{"compound": "w-CoO(0001) with a bridging OH density of 5.7 × 10¹⁴ cm⁻² (Co native oxide model)", "system": "reaction [C5H7O2]* + HfCl4 → Cl* + [C5H7O2]HfCl3* at a full inhibitor layer of acetylacetone (enol) (bound by Hacac + OH* → C5H7O2* + H2O; 2.8 per nm²), lateral cell area 1.40 nm², under 10 Pa of gas", "method": "transition-state theory on r²SCAN+rVV10", "remark": "not checked against measurements; from a constrained structure, not a true saddle; other bonds change too; with estimated vibrations", "log10 of the net rate per site in s⁻¹, ignoring competing reactions (150 °C)": 4.1, "log10 of the net rate per site in s⁻¹, ignoring competing reactions (250 °C)": 4.0, "log10 of the net rate per site in s⁻¹, ignoring competing reactions (350 °C)": 3.9}
{"compound": "methyl-functionalized amorphous SiO₂ (model of SiOCH) with 2.8 Si-CH₃/nm² and 1.4 OH/nm²", "system": "reaction O-H* + AlMe3 → O-AlMe2* + CH4 (AlMe3 = trimethylaluminium), lateral cell area 1.45 nm², under 10 Pa of gas", "method": "transition-state theory on optB88-vdW//r²SCAN+rVV10", "remark": "r2SCAN+rVV10 missed its lab check on sticking probabilities; one patch of a glass that a learned potential made; the slab may have a lower form", "log10 of the net rate per site in s⁻¹, ignoring competing reactions (150 °C)": 4.5, "log10 of the net rate per site in s⁻¹, ignoring competing reactions (250 °C)": 4.4, "log10 of the net rate per site in s⁻¹, ignoring competing reactions (350 °C)": 4.1, "log10 of the net rate per site in s⁻¹, ignoring competing reactions (450 °C)": 3.6}
{"compound": "clean Ru(0001)", "system": "reaction HfCp(NMe2)3 → Hf(C5H5)(NMe2)2* + NMe2* (HfCp(NMe2)3 = (cyclopentadienyl)tris(dimethylamido)hafnium) at a full inhibitor layer of acetic acid (bound by AcOH → C2H3O2* + ½ H2; 7.6 per nm²), lateral cell area 1.57 nm², under 10 Pa of gas", "method": "transition-state theory on rev-vdW-DF2//r²SCAN+rVV10", "remark": "not checked against measurements; a structure isn't fully relaxed; a surface atom is drawn up, over an unknown barrier; from a constrained structure, not a true saddle; the final products' energy is unknown; with estimated vibrations", "log10 of the net rate per site in s⁻¹, ignoring competing reactions (150 °C)": -89.4, "log10 of the net rate per site in s⁻¹, ignoring competing reactions (250 °C)": -73.6, "log10 of the net rate per site in s⁻¹, ignoring competing reactions (350 °C)": -62.9}
{"compound": "a-Al₂O₃ with an OH site density of 7.2 sites/nm²", "system": "reaction [C6H4N3]* + MoCl5 → Cl* + [C6H4N3]MoCl4 at a full inhibitor layer of benzotriazole (bound by benzotriazole + OH* → C6H4N3* + H2O; 3.6 per nm²), lateral cell area 1.11 nm², under 10 Pa of gas", "method": "transition-state theory on HSE06-D3(BJ)//r²SCAN+rVV10", "remark": "not checked against measurements; from a constrained structure, not a true saddle; one patch of a glass that a learned potential made; the slab has a lower form; with estimated vibrations", "log10 of the net rate per site in s⁻¹, ignoring competing reactions (250 °C)": -20.2, "log10 of the net rate per site in s⁻¹, ignoring competing reactions (400 °C)": -16.2, "log10 of the net rate per site in s⁻¹, ignoring competing reactions (550 °C)": -13.7}
{"compound": "clean Cu(111)", "system": "reaction toluidine → C7H8N* + H* (by C-H scission; toluidine = p-toluidine), lateral cell area 0.88 nm², under 10 Pa of gas", "method": "transition-state theory on r²SCAN+rVV10", "remark": "this method missed its lab check on sticking probabilities; assumes that the H is carried off", "log10 of the net rate per site in s⁻¹, ignoring competing reactions (150 °C)": -0.6, "log10 of the net rate per site in s⁻¹, ignoring competing reactions (250 °C)": 0.3, "log10 of the net rate per site in s⁻¹, ignoring competing reactions (350 °C)": 0.1, "log10 of the net rate per site in s⁻¹, ignoring competing reactions (450 °C)": 0.1}
{"compound": "amorphous Si₃N₄ film surface with NH₂ and NH site densities of 4.3 and 4.3 nm⁻², respectively", "system": "reaction NH2* + FC6H4NH2 → C6H5FN* + NH3, lateral cell area 1.16 nm², under 10 Pa of gas", "method": "transition-state theory on r²SCAN+rVV10", "remark": "this method missed its lab check on sticking probabilities; its edge-sharing tetrahedra may be unusually reactive; one patch of a glass that a learned potential made; the adsorbed and transition states count from slightly different forms of the surface; the slab has a lower form; with estimated vibrations", "log10 of the net rate per site in s⁻¹, ignoring competing reactions (150 °C)": -12.9, "log10 of the net rate per site in s⁻¹, ignoring competing reactions (250 °C)": -10.8, "log10 of the net rate per site in s⁻¹, ignoring competing reactions (350 °C)": -9.3, "log10 of the net rate per site in s⁻¹, ignoring competing reactions (450 °C)": -8.2}
{"compound": "hydroxylated m-ZrO₂(-111) slab carrying 4.5 bridging OH per nm²", "system": "reaction MoCl5 → MoCl4* + Cl* at a full inhibitor layer of acetylacetone (enol) (bound by Hacac + OH* → C5H7O2* + H2O; 3.0 per nm²), less one molecule per cell,, lateral cell area 1.33 nm², under 10 Pa of gas", "method": "transition-state theory on r²SCAN+rVV10", "remark": "not checked against measurements; an unconfirmed saddle; the product can fall back, so it assumes a further step that takes 1 s; the reference layer relaxed to a lower form; with estimated vibrations", "log10 of the net rate per site in s⁻¹, ignoring competing reactions (250 °C)": 3.8, "log10 of the net rate per site in s⁻¹, ignoring competing reactions (400 °C)": 0.1, "log10 of the net rate per site in s⁻¹, ignoring competing reactions (550 °C)": -2.5}
{"compound": "a-HfO₂ with an OH site density of 6.7 sites/nm²", "system": "reaction O-H* + HfCpCl3 → O-HfCl3* + CpH (HfCpCl3 = trichloro(cyclopentadienyl)hafnium) at a full inhibitor layer of bis(dimethylamino)dimethylsilane (bound by SiMe2(NMe2)2 + H* → SiC4H12N* + C2H7N; 1.7 per nm²), less one molecule per cell,, lateral cell area 1.19 nm², under 10 Pa of gas", "method": "transition-state theory on r²SCAN+rVV10", "remark": "not checked against measurements; a higher saddle may lie on the way; an unconfirmed saddle; includes a rearrangement of the surface; one patch of a glass that a learned potential made; other bonds change too; with estimated vibrations", "log10 of the net rate per site in s⁻¹, ignoring competing reactions (150 °C)": 4.1, "log10 of the net rate per site in s⁻¹, ignoring competing reactions (250 °C)": 4.0, "log10 of the net rate per site in s⁻¹, ignoring competing reactions (350 °C)": 3.6}
{"compound": "bare C54-TiSi₂(001) slab", "system": "reaction [C6H6N]* + HfCl4 → Cl* + [C6H6N]HfCl3 at a full inhibitor layer of aniline (bound by aniline → C6H6N* + H*; 4.5 per nm²), less one molecule per cell,, lateral cell area 1.57 nm², under 10 Pa of gas", "method": "transition-state theory on r²SCAN+rVV10", "remark": "not checked against measurements; from a constrained structure, not a true saddle; the products lie above the transition state; the slab has a lower form; with estimated vibrations", "log10 of the net rate per site in s⁻¹, ignoring competing reactions (150 °C)": -0.5, "log10 of the net rate per site in s⁻¹, ignoring competing reactions (250 °C)": 0.2, "log10 of the net rate per site in s⁻¹, ignoring competing reactions (350 °C)": 0.2}
{"compound": "clean W(110)", "system": "reaction TaCl5 → TaCl4* + Cl* at a full inhibitor layer of butanethiol (bound by BuSH → C4H9* + S* + ½ H2; 2.7 per nm²), less one molecule per cell,, lateral cell area 1.48 nm², under 10 Pa of gas", "method": "transition-state theory on r²SCAN+rVV10", "remark": "not checked against measurements; an unconfirmed saddle; the inhibitors move aside, over an unknown barrier; the product can fall back, so it assumes a further step that takes 1 s; with estimated vibrations", "log10 of the net rate per site in s⁻¹, ignoring competing reactions (250 °C)": -2.4, "log10 of the net rate per site in s⁻¹, ignoring competing reactions (400 °C)": -1.9, "log10 of the net rate per site in s⁻¹, ignoring competing reactions (550 °C)": -1.5}
{"compound": "clean TiN(100)", "system": "reaction [C6H6N]* + MoCp2H2 → H* + [C6H6N]MoH(C5H5)2 (MoCp2H2 = bis(cyclopentadienyl)dihydridomolybdenum) at a full inhibitor layer of aniline (bound by aniline → C6H6N* + ½ H2; 4.5 per nm²), lateral cell area 1.78 nm², under 10 Pa of gas", "method": "transition-state theory on optB88-vdW//r²SCAN+rVV10", "remark": "not checked against measurements; from a constrained structure, not a true saddle; its electronic state is in doubt; the final products' energy is unknown; with estimated vibrations", "log10 of the net rate per site in s⁻¹, ignoring competing reactions (150 °C)": -53.8, "log10 of the net rate per site in s⁻¹, ignoring competing reactions (250 °C)": -43.7, "log10 of the net rate per site in s⁻¹, ignoring competing reactions (350 °C)": -36.8}
{"compound": "Si(100)-(2×1), with one OH and one H on each dimer, and every OH on the same side of the row", "system": "reaction O-H* + MoO2Cl2 → O-MoOCl2(OH)*, 1.18 nm² cell, gas at 10 Pa", "method": "transition-state theory on r²SCAN+rVV10", "remark": "this method missed its lab check on sticking probabilities; a higher saddle may lie on the way; an unconfirmed saddle; from a constrained structure, not a true saddle; the product can fall back, so it assumes a further step that takes 1 s; with estimated vibrations", "log10 of the net rate per site in s⁻¹, ignoring competing reactions (150 °C)": -3.2, "log10 of the net rate per site in s⁻¹, ignoring competing reactions (250 °C)": -5.2, "log10 of the net rate per site in s⁻¹, ignoring competing reactions (350 °C)": -6.7, "log10 of the net rate per site in s⁻¹, ignoring competing reactions (450 °C)": -7.7}
{"compound": "amorphous Si2N2O with 1.7 NH2, 3.4 OH and 3.4 NH per nm²", "system": "reaction N-H* + PCl3 → N-PCl2* + HCl, 1.18 nm² cell, gas at 10 Pa", "method": "transition-state theory on HSE06-D3(BJ)//r²SCAN+rVV10", "remark": "r2SCAN+rVV10 missed its lab check on sticking probabilities; its edge-sharing tetrahedra may be unusually reactive; one patch of a glass that a learned potential made; the adsorbed by-product has given its proton to another atom; the saddle covers only part of the step; the slab has a lower form", "log10 of the net rate per site in s⁻¹, ignoring competing reactions (150 °C)": -6.6, "log10 of the net rate per site in s⁻¹, ignoring competing reactions (250 °C)": -5.6, "log10 of the net rate per site in s⁻¹, ignoring competing reactions (350 °C)": -4.8, "log10 of the net rate per site in s⁻¹, ignoring competing reactions (450 °C)": -4.3}
{"compound": "clean Mo(110)", "system": "reaction [C4H9S]* + Ru(EtCp)2 → EtCp* + [C4H9S]Ru(EtCp) (Ru(EtCp)2 = bis(ethylcyclopentadienyl)ruthenium) at a full inhibitor layer of butanethiol (bound by BuSH → C4H9S* + ½ H2; 5.9 per nm²), lateral cell area 1.54 nm², under 10 Pa of gas", "method": "transition-state theory on r²SCAN+rVV10", "remark": "not checked against measurements; a structure isn't fully relaxed; an inhibitor lifts off the surface, over an unknown barrier; from a constrained structure, not a true saddle; the final products' energy is unknown; with estimated vibrations", "log10 of the net rate per site in s⁻¹, ignoring competing reactions (150 °C)": -103.1, "log10 of the net rate per site in s⁻¹, ignoring competing reactions (250 °C)": -83.7, "log10 of the net rate per site in s⁻¹, ignoring competing reactions (350 °C)": -70.5}
{"compound": "buckled-dimer p(2×2) phase of the clean Si₀.₅Ge₀.₅ (100) face", "system": "reaction SiH4 → SiH3* + H*, lateral cell area 1.22 nm², under 10 Pa of gas", "method": "transition-state theory on optB88-vdW//r²SCAN+rVV10", "remark": "r2SCAN+rVV10 missed its lab check on sticking probabilities; a lower path may exist; one random arrangement of the alloy", "log10 of the net rate per site in s⁻¹, ignoring competing reactions (150 °C)": -0.5, "log10 of the net rate per site in s⁻¹, ignoring competing reactions (250 °C)": -0.1, "log10 of the net rate per site in s⁻¹, ignoring competing reactions (350 °C)": 0.2, "log10 of the net rate per site in s⁻¹, ignoring competing reactions (450 °C)": 0.0}
{"compound": "clean Pt(111)", "system": "reaction Ru(tmm)(CO)3 → C7H5O3Ru* + H* (by C-H scission; Ru(tmm)(CO)3 = tricarbonyl(trimethylenemethane)ruthenium) at a full inhibitor layer of butanethiol (bound by BuSH → C4H9S* + ½ H2; 5.4 per nm²), less one molecule per cell,, lateral cell area 1.67 nm², under 10 Pa of gas", "method": "transition-state theory on r²SCAN+rVV10", "remark": "not checked against measurements; an unconfirmed saddle; assumes that the H is carried off; with estimated vibrations", "log10 of the net rate per site in s⁻¹, ignoring competing reactions (150 °C)": -10.2, "log10 of the net rate per site in s⁻¹, ignoring competing reactions (250 °C)": -8.6, "log10 of the net rate per site in s⁻¹, ignoring competing reactions (350 °C)": -7.5}
{"compound": "a-TiO₂ with an OH site density of 4.1 sites/nm²", "system": "reaction [C4H9S]* + MoO2Cl2 → Cl* + [C4H9S]MoO2Cl at a full inhibitor layer of butanethiol (bound by BuSH + OH* → C4H9S* + H2O; 2.7 per nm²), less one molecule per cell,, lateral cell area 1.46 nm², under 10 Pa of gas", "method": "transition-state theory on r²SCAN+rVV10", "remark": "not checked against measurements; no saddle was found; one patch of a glass that a learned potential made; the adsorbed product is only the whole precursor, with a bridging ligand; the products lie above the transition state; with estimated vibrations", "log10 of the net rate per site in s⁻¹, ignoring competing reactions (250 °C)": 4.2, "log10 of the net rate per site in s⁻¹, ignoring competing reactions (400 °C)": 4.2, "log10 of the net rate per site in s⁻¹, ignoring competing reactions (550 °C)": 4.1}